Simulation summary

Formula & Case & Functional & Remark & Result \\
\hline
SnGeSb$_{4}$Te$_{8}$ & nanosheet & HSE03 & - & E$_{vac}$ − E$_{VBM}$ 4.79 eV \\
orthorhombic iron diselenide & -1.5% uniaxial strain along [001] & LDA & doubtful & lowest zone-centre optic mode frequency (negative when imaginary) 154.1 cm-1 \\